{"formula": "Ta4MoW", "sg": "Cmmm", "xc": "DFT (r2SCAN)", "mean distance from Mo to its 8 nearest neighbours [Å]": 2.788}